Simulation summary

[PET-OMat-S (machine-learned potential)] FePtNi2 (I4/mmm): min. optical phonon freq. at Γ (imag. as negative) = 169.9 1/cm
[PBEsol] Rh₃ScY₂ (P4/mmm, No. 123): min. optical phonon freq. at Γ (imag. as negative) = 73.94 1/cm
[EAM (force field)] AlCu₆Co (R3̄m, No. 166): min. optical phonon freq. at Γ (imag. as negative) = 87.49 1/cm
[PBEsol] PbCs₂Br₄ (C2/m, No. 12): min. optical phonon freq. at Γ (imag. as negative) = 36.64 1/cm
[PBEsol] PdYAs₂ (P4/nmm, No. 129): min. optical phonon freq. at Γ (imag. as negative) = 73.54 1/cm
[PBEsol] AlTa₂O₆ (P4₂/mnm, No. 136): min. optical phonon freq. at Γ (imag. as negative) = -56.69 1/cm
[PBEsol] Tl₂BeSiTe₄ (I4̄2m, No. 121): min. optical phonon freq. at Γ (imag. as negative) = 22.17 1/cm
[r2SCAN] CuAgF₆ (R3̄, No. 148): min. optical phonon freq. at Γ (imag. as negative) = 132.7 1/cm
[PBEsol] SrScAs (I4/mmm): min. optical phonon freq. at Γ (imag. as negative) = 87.01 1/cm
[PET-MAD-S 1.6 (machine-learned potential)] Ta₃Ge₂ (P4/mbm, No. 127): min. optical phonon freq. at Γ (imag. as negative) = 63.64 1/cm
[PBEsol] Sn₂Pb₂SeTe₃ (C2/m, No. 12): min. optical phonon freq. at Γ (imag. as negative) = 28.00 1/cm
[PBEsol] VTa₃N₄ (P6̄m2, No. 187): min. optical phonon freq. at Γ (imag. as negative) = 106.5 1/cm